compound, system, theory, remark, wall energy (negative if stripes are preferred) [meV/Å], wall width (from the steepest gradient between rows) [Å], peak polar displacement between the walls as a share of the uniform layer's
"uncharged 180° domain wall in an SnS-type monolayer of Ge2SSe (Ge and S above, Ge and Se below)", "started on a row with a lower metal, two walls per 10 cells", DFT-LDA, "not checked against measurements; the wall may be at a saddle, and functionals differ widely", 46.08, 6.6, 0.97